the CoNiCu3(110) surface (I4mm) (3.5 Å film) was studied in DFT-HSE06 (remark: doubtful: the cells may be in different spin or electronic states, so their differences needn't come from the stated change), where its magnetic moment equals 0.6 μ_B/atom.
As measured, Fe0.6Ni0.4 (alloy, Fm-3m) has a saturation moment per atom of 1.82 μB. Within DFT (LDA), Fe3Ni2 (Pmna) is found to have a magnetic moment of 1.7 μ_B/atom.
A thin (100)-oriented layer of Fe4Ni5 (about 11 Å thick ({110} on the underlying cubic axes), with Mn for the outermost Fe) was studied in DFT-r2SCAN, where its magnetic moment equals 1.8 μ_B/atom.
the Pt8Ni(001) surface (I4/mmm) (5.8 Å film) was studied in DFT-PBEsol, where its magnetic moment equals 0.2 μ_B/atom.
Within DFT-r2SCAN, YHo2Cs3Se6 (C2/m) (remark: not the ground state) is found to have a magnetic moment of 0.7 μ_B/atom.
the double perovskite La2ZnIrO6(010) surface (5.7 Å film) was studied in HSE12s, where its magnetic moment equals 0.1 μ_B/atom.
The (11-20) surface of BaVF6 (R-3m) (3.7 Å film) was studied in r2SCAN+rVV10, where its magnetic moment equals 0.1 μ_B/atom.
the CuCo2As2O8(001) surface (P-1) (12.4 Å film) was studied in HISS, where its magnetic moment equals 0.5 μ_B/atom.
Within DFT-HSE06, the LaCoBC(001) surface (P4/nmm) (7.7 Å film) (remark: doubtful: the cells may be in different spin or electronic states, so their differences needn't come from the stated change) is found to have a magnetic moment of 0.2 μ_B/atom.
The (110) surface of HfCrFeAl (F-43m) (4.3 Å film) was studied in PBEsol+SOC, where its magnetic moment equals 0.9 μ_B/atom.
Within DFT-HSE06, the L12 CrPt3(311) surface (7.0 Å film) is found to have a magnetic moment of 0.9 μ_B/atom.
Within DFT-PBEsol, V4Co3Pd3 (Pm) is found to have a magnetic moment of 0.1 μ_B/atom.
A thin (110)-oriented layer of Cs2LiFeCl6 (about 14 Å thick, with Br for the outermost Cl) was studied in DFT-r2SCAN, where its magnetic moment equals 0.5 μ_B/atom.
the ScFe6Ge6(10-11) surface (P6/mmm) (7.5 Å film) was studied in DFT-r2SCAN (remark: not the ground state), where its magnetic moment equals 1.2 μ_B/atom.
The (001) surface of TiFeP (Pnma) (13.4 Å film) was studied in DFT-r2SCAN (remark: doubtful), where its magnetic moment equals 0.2 μ_B/atom.
Within PBEsol+SOC, the BaMnAs2O8(100) surface (C2/m) (4.0 Å film) (remark: not the ground state) is found to have a magnetic moment of 0.1 μ_B/atom.
Within DFT-PBEsol, a thin (110)-oriented layer of FePd2Zn (about 8 Å thick, with In for the outermost Zn) is found to have a magnetic moment of 0.8 μ_B/atom.
Ru4Co (R-3m) was studied in DFT-r2SCAN, where its magnetic moment equals 0.5 μ_B/atom.
the VMnAl2(110) surface (F-43m) (16.6 Å film) was studied in r2SCAN+rVV10 (remark: doubtful), where its magnetic moment equals 0.1 μ_B/atom.
Within DFT-PBEsol, Cr3Fe (R-3m) is found to have a magnetic moment of 0.4 μ_B/atom.
the AuCu3-type UPb3(111) surface (10.9 Å film) was studied in DFT-PBEsol (remark: not the ground state; doubtful), where its magnetic moment equals 0.0 μ_B/atom.
Within HSE03, FePtCu2 (I-4m2) is found to have a magnetic moment of 0.9 μ_B/atom.
Within OFR2, BaIrPtO6 (P312) is found to have a magnetic moment of 0.3 μ_B/atom.
the EuPd3(111) surface (Pm-3m) (9.5 Å film) was studied in HSEsol, where its magnetic moment equals 1.7 μ_B/atom.
The (100) surface of CaPdMnGe2 (I-4m2) (8.3 Å film) was studied in DFT-PBEsol, where its magnetic moment equals 0.6 μ_B/atom.
the vanadium sesquisulfide(11-20) surface (R-3c) (11.2 Å film) was studied in HISS, where its magnetic moment equals 0.8 μ_B/atom.
the MnAuO3(100) surface (P21/m) (8.9 Å film) was studied in DFT-HSE06 (remark: not the ground state), where its magnetic moment equals 0.8 μ_B/atom.
A nanosheet of V2MnBr6 (C2/m) (1 layer) was studied in rVV10 (remark: not the ground state), where its magnetic moment equals 1.2 μ_B/atom.
Within DFT-PBEsol, Nb2Mn2Ru2AlGa (P-4m2) is found to have a magnetic moment of 0.2 μ_B/atom.
Within DFT-r2SCAN, a (100) film of MoFePtNi (about 7 Å thick) (remark: doubtful) is found to have a magnetic moment of 0.6 μ_B/atom.
Within r2SCAN+rVV10, a nanosheet of HfVSnS6 (Cm) (2 layers) is found to have a magnetic moment of 0.1 μ_B/atom.
the Pt5Ni4Cu(110) surface (P4/mmm) (3.8 Å film) was studied in DFT (LDA), where its magnetic moment equals 0.4 μ_B/atom.